Simulation summary

We ran r2SCAN+rVV10 on a 4-layer stack of GaS in AbbA BccB AbbA BccB stacking (sites lettered from the bottom, anions in capitals) and found that its out-of-plane distance between the interfacial atomic planes of layers 1 and 2 from the bottom is 3.186 Å, its out-of-plane distance between the interfacial atomic planes of layers 2 and 3 from the bottom is 3.180 Å and its out-of-plane distance between the interfacial atomic planes of layers 3 and 4 from the bottom is 3.186 Å.
We ran rev-vdW-DF2 on BF2(a) → BF(a) + F(a) on the Mo(321) facet and found that its d(F–B) at the transition state for the bond being cleaved is 1.65 Å, its magnitude of the TS imaginary frequency with the slab atoms held fixed is 176 cm⁻¹, its net QTAIM charge on the adsorbate in the transition state is -0.91 e and its E_ZPE(TS) − E_ZPE(IS) is -0.04 eV.
When an H atom (neighbours Zn at 1.61 Å (which has 3 O), Zn at 1.68 Å (3 O); nearest O at 2.61 and 2.89 Å) at an O vacancy holding one H (charge 0; as H on metal; the missing O was bonded to 1 Ga and 3 Zn; nearest metals Ga at 2.0 Å, Zn at 2.0 Å, Zn at 2.3 Å, Zn at 2.6 Å and Ga at 3.5 Å) in a-Ga-Zn-O (cation ratio Ga:Zn = 1:2) is calculated with LAK on r2SCAN geometries (remark: not checked against measurements; a learned potential made the glass; this form is never the stable one in HSE06), the A_iso(¹H) is 26 MHz, the ¹H HFCC (smallest-magnitude principal component) is 20.2 MHz, the intermediate-magnitude principal value of the ¹H hyperfine tensor is 21.2 MHz and the largest-magnitude principal value of the ¹H hyperfine tensor is 36.7 MHz.
We ran rev-vdW-DF2 on the reaction CHOH* → CH* + OH* on Al-terminated θ-CuAl2(001) and found that its d(C–O) at the transition state for the bond being cleaved is 1.97 Å, its magnitude of the TS imaginary frequency with the slab atoms held fixed is 417 cm⁻¹, its net QTAIM charge on the adsorbate in the transition state is -1.90 e and its E_ZPE(TS) − E_ZPE(IS) is -0.08 eV.
When diffusion of the interstitial C in bulk L12 Al3Sc is calculated with PBEsol (remark: not checked against measurements), the migration energy is 1.91 eV.
When a Zn atom (bonded to 4 O at 1.94 to 2.13 Å) in amorphous indium gallium zinc oxide with an atomic ratio of In:Ga:Zn = 1:1:4 (melt-quench model no. 1, without defects) is calculated with HSE06 on r2SCAN geometries (remark: such values missed their lab check; a learned potential made the glass), the ⁶⁷Zn NMR quadrupolar coupling parameter C_Q is 18.2 MHz.
We ran transition-state theory on ωB97M-V//r2SCAN+rVV10 on the reaction [C5H7O2]* + Hf(NMe2)4 → NMe2* + [C5H7O2]Hf(NMe2)3* (Hf(NMe2)4 = tetrakis(dimethylamido)hafnium) at a full inhibitor layer of acetylacetone (enol) (bound by Hacac + OH* → C5H7O2* + H2O; 3.1 per nm²), less one molecule per cell, on amorphous Ta2O5 with 4.7 OH per nm² (1.27 nm² cell, gas at 10 Pa) (remark: not checked against measurements; from a constrained structure, not a true saddle; one patch of a glass that a learned potential made; other bonds change too; the product can fall back, so it assumes a further step that takes 1 s; the slab has a lower form; with estimated vibrations) and found that its lg(r_net / s⁻¹) per site, competing pathways excluded, T = 150 °C is 3.8, its lg(r_net / s⁻¹) per site, competing pathways excluded, T = 250 °C is 0.2 and its lg(r_net / s⁻¹) per site, competing pathways excluded, T = 350 °C is -3.0.
When an O atom (bonded to 1 In and 2 Ga at 1.84 to 2.19 Å) in a-In-Ga-O (cation ratio In:Ga = 1:1) (melt-quench model no. 3, without defects) is calculated with HSE06 on r2SCAN geometries (remark: such values missed their lab check; a learned potential made the glass), the nuclear quadrupole coupling constant C_Q of ¹⁷O is 5.24 MHz.
We ran transition-state theory on r2SCAN+rVV10 on the reaction Si-H* + aniline → Si-NHPh* + H2 on OH/H-terminated Si(100)-(2×1) (one of each per dimer, all OH on the same side of the dimer row) (supercell area 1.18 nm², p_gas = 10 Pa) (remark: this method missed its lab check on sticking probabilities; with estimated vibrations) and found that its lg(r_net / s⁻¹) per site, competing pathways excluded, T = 150 °C is -13.9, its lg(r_net / s⁻¹) per site, competing pathways excluded, T = 250 °C is -11.4, its lg(r_net / s⁻¹) per site, competing pathways excluded, T = 350 °C is -9.7 and its lg(r_net / s⁻¹) per site, competing pathways excluded, T = 450 °C is -8.4.
We ran HSE06 on r2SCAN geometries on an O atom (bonded to 1 In, 2 Ga and 1 Zn; 2.83 Å from the defect) at an O vacancy (charge +2; the missing O was bonded to 1 In, 1 Ga and 2 Zn; nearest metals Zn at 2.2 Å, In at 2.5 Å, Ga at 2.7 Å, Zn at 3.0 Å and In at 3.5 Å) in melt-quenched amorphous InGaZnO4 (quench rate 3 K/ps) (remark: such values missed their lab check; a learned potential made the glass; includes a lasting rearrangement of the glass) and found that its nuclear quadrupole coupling constant C_Q of ¹⁷O is 3.16 MHz.
When the reaction triazole → C2H2N3* + H* (by C-H scission; triazole = 1,2,4-triazole) on bare Cu(111) surface (supercell area 0.88 nm², p_gas = 10 Pa) is calculated with transition-state theory on rev-vdW-DF2//r2SCAN+rVV10 (remark: this method missed its lab check on sticking probabilities; assumes that the H is carried off; with estimated vibrations), the lg(r_net / s⁻¹) per site, competing pathways excluded, T = 150 °C is -4.1, the lg(r_net / s⁻¹) per site, competing pathways excluded, T = 250 °C is -3.3, the lg(r_net / s⁻¹) per site, competing pathways excluded, T = 350 °C is -2.7 and the lg(r_net / s⁻¹) per site, competing pathways excluded, T = 450 °C is -2.3.
We ran HSE06 on r2SCAN+rVV10 geometries on rock salt-type AlN:Zn,Ti (8.33% Zn, 8.33% Ti, relative to all cations) (no applied stress, one SQS realization with cell contents Al40Zn4Ti4N48) (remark: the same calculation in r2SCAN+rVV10 missed its lab check) and found that its energy above the wurtzite phase is 268.0 meV per formula unit.
We ran r2SCAN on Ga2O3 in C2/m (β-gallia-type structure, axes b < c < a, β = 104°, in tension along [101], other stresses relaxed) and found that its d(Ga–O) of the most stretched bond at tensile strain ε = 10% is 2.241 Å, its d(Ga–O) of the most stretched bond at tensile strain ε = 10.9% is 2.282 Å, its d(Ga–O) of the most stretched bond at tensile strain ε = 11.7% is 2.354 Å and its d(Ga–O) of the most stretched bond at tensile strain ε = 12.5% is 2.432 Å.
When a surface Zr atom (bonded to 6 O, and to F of the adsorbate; 0.8 Å below the adsorbate-free surface's top heavy atom; one of 2 alike) beside reacted hexafluorobutadiene (split into C4F4 (on O and Zr) and 2 × F (on Zr)) on clean (-111) face of ZrO2 in the monoclinic phase (adsorbed at an areal density of 0.75/nm²) is calculated with HSE06 ΔSCF on r2SCAN+rVV10 geometries (remark: its lab check passed, but had no case like this; other products may be lower; less sure for a transition metal in a compound), the Zr 3d5/2 chemical shift referenced to the substrate's own Zr 3d5/2 line is 0.26 eV.
When the reaction SiHCl3(g) → SiHCl2* + Cl* (dissociative adsorption) at the two atoms of one dimer (bare Si and bare Si) on otherwise H-covered Si(001)-2×1, with one P atom just under the site (2.36 nm² cell) is calculated with HSE06-D3(BJ)//r2SCAN+rVV10 (remark: r2SCAN+rVV10 missed its lab check on barriers; its electronic state is in doubt), the E_a,rev is 1.43 eV.
We ran PBE0-D3(BJ)//ωB97X-D3(BJ) on the reactant complex (MoO2Br2 + SiF(OSiH3)3 → MoO(OSi(OSiH3)3)Br2F, gas phase) (singlet; second reactant: a molecular model of a fluoride; surface modeled: silica) (remark: not checked against measurements) and found that its ΔH(298 K) relative to separated reactants is -25.7 kJ/mol.
When vacancies created by randomly removing Rh atoms in cubic RhAl (rhodium aluminide) in Pm-3m, #221 (12% of Rh sites, equivalent to 6.1 per 100 total lattice sites) is calculated with PBEsol, the closest Rh···Rh contact is 2.85 Å, the closest Rh···Al contact is 2.49 Å and the closest Al···Al contact is 2.69 Å.
We ran HSE06 on r2SCAN+rVV10 geometries on Ga-doped antipolar orthorhombic Pbca Hf0.5Zr0.5O2 with 6.25% Ga on the cation sites and 1.56% charge-compensating O vacancies on the O sites (Hf15Zr15Ga2O63 SQS supercell, one configuration, matched to the polar phase's (001) plane at +2% biaxial strain, own lowest-energy orientation) (remark: not checked against measurements) and found that its calculated E_gap (counting any defect levels) is 5.24 eV.
We ran LDA on a 4-layer stack of BN in Ab Bc Ab Ba stacking (sites labeled bottom to top, uppercase for anions and lowercase for cations) (remark: not checked against measurements) and found that its electrostatic potential offset of layer 2 relative to layer 1 (averaged over each layer's atoms, layers labelled from the bottom) is 157.3 mV, its electrostatic potential offset of layer 3 relative to layer 2 (averaged over each layer's atoms, layers labelled from the bottom) is -139.4 mV and its electrostatic potential offset of layer 4 relative to layer 3 (averaged over each layer's atoms, layers labelled from the bottom) is -19.6 mV.
We ran LDA on wurtzite AlN with Mg on 25% of the cation sites and Mo on 8.33% of the cation sites (stress-free, one quasi-random Al32Mg12Mo4N48 cell) (remark: not checked against measurements) and found that its unit-cell edge length a is 3.186 Å and its c lattice parameter is 4.995 Å.
When the gas-phase dissociative electron attachment e⁻ + AlEtCl → AlCl + C2H5⁻ is calculated with PBE0-D3(BJ)//ωB97X-D3(BJ) (remark: not checked against measurements), the 0 K thermochemical threshold energy is 1.71 eV.
We ran optB86b-vdW on r2SCAN geometries on ruthenium diffusion via vacancies in hexagonal TaSi2 (tantalum disilicide) in P6_222, #180 (replacing tantalum, paired with a vacancy on the Ta sublattice, rich limits from elemental solids or vacancy formation energy falling to zero, secondary compounds ignored) (remark: the same calculation in r2SCAN missed its lab check; an upper bound; diffusion in real samples may be far faster) and found that its Q with thermal equilibrium vacancies (Ta-rich limit) is 8.44 eV and its Q with thermal equilibrium vacancies (Si-rich limit) is 7.08 eV.
When the surface reaction Ti(C2H5)F3(ads) + H(ads) → TiF3(ads) + C2H6(ads) on γ-TiAl(110), Al-terminated is calculated with harmonic transition-state theory on r2SCAN+rVV10//rev-vdW-DF2 (remark: the same calculation in rev-vdW-DF2 missed its lab check on barriers; a much lower path may exist; the slab's lower magnetic state isn't used), the common logarithm of the rate constant of the forward reaction in s⁻¹ per site, at 200 °C and unit coverages is -0.2, the common logarithm of the rate constant of the forward reaction in s⁻¹ per site, at 300 °C and unit coverages is 2.2 and the common logarithm of the rate constant of the forward reaction in s⁻¹ per site, at 400 °C and unit coverages is 4.0.
When Ni_ad on free-standing ML InSe is calculated with r2SCAN+rVV10 (remark: the same atoms are lower as another defect; not checked against measurements), the binding energy of the free neutral atom to the sheet (positive if bound) is 2.15 eV.
We ran optB88-vdW//r2SCAN+rVV10 on the reaction AlMe3 → C3H8Al* + H* (by C-H scission; AlMe3 = trimethylaluminium) at a full inhibitor layer of acetic acid (bound by AcOH → C2H3O2* + ½ H2; 7.6 per nm²) on bare Ru(0001) (1.57 nm² cell) (remark: not checked against measurements; from a constrained structure, not a true saddle; the inhibitors move aside, over an unknown barrier) and found that its transition-state energy relative to the separated reactants is 2.55 eV, its surface reaction barrier starting from the adsorbed state is 3.32 eV and its transition-state destabilization by the inhibitor (positive if raised), inhibited minus uninhibited surface at their respective best sites is 3.65 eV.
We ran ωB97X-D3(BJ) on gaseous SiClI2⁻ (singlet, anion of: chlorodiiodosilyl radical) and found that its ZPE is 0.085 eV.
When gaseous PO(OMe) (name: methoxooxophosphorus) is calculated with ωB97M-V//ωB97X-D3(BJ), the energy change of the cation on relaxation from the neutral geometry is -0.28 eV.
We ran PBE0-D3(BJ)//ωB97X-D3(BJ) on the dissociative (e,2e) ionization of gas-phase Te(OH) to OH⁺ and neutral Te (remark: not checked against measurements) and found that its 0 K thermochemical threshold energy is 15.55 eV.
When atomic carbon adsorbed as a layer on W(110) (1.14 nm² surface supercell) is calculated with rev-vdW-DF2 (remark: the surface itself rearranges), the eΦ at an adsorbate coverage of 13.2 per nm² is 5.41 eV and the adsorbate Bader charge, averaged over the adlayer, at 13.2 adsorbates/nm² is -1.32 e.
When a vacant nitrogen site (Va_{N}) in AlN (aluminum nitride) (lowest-energy structure taken separately for each charge) is calculated with r2SCAN (remark: not checked against measurements), the lowest principal elastic dipole moment at charge 0 (positive sign: defect expands the lattice) is -3.7 eV, the intermediate principal elastic dipole component, charge 0 (sign convention: positive = expansive) is -2.3 eV and the highest principal component of the elastic dipole tensor, P_max (charge state 0, positive for expansion of the host) is 5.1 eV.
We ran RPBE//rev-vdW-DF2 on adsorbed HF on Co(0001) (remark: the same calculation in rev-vdW-DF2 missed its lab check) and found that its E_ad (negative = bound) is -0.05 eV.
We ran HSE06 on r2SCAN geometries on an O atom (bonded to 2 In and 2 Ga; 3.47 Å from the defect) at interstitial H (charge -1; as a hydroxyl; nearest metals Ga at 2.4 Å, Ga at 2.5 Å, In at 2.6 Å, Ga at 2.7 Å and In at 2.9 Å) in amorphous In-Ga-Zn oxide (In:Ga:Zn = 1:4:1) (remark: such values missed their lab check; a learned potential made the glass; metals trap two of the electrons, and in HSE06 such forms are almost never as stable as charge +1; includes a lasting rearrangement of the glass) and found that its nuclear quadrupole coupling constant C_Q of ¹⁷O is 2.87 MHz.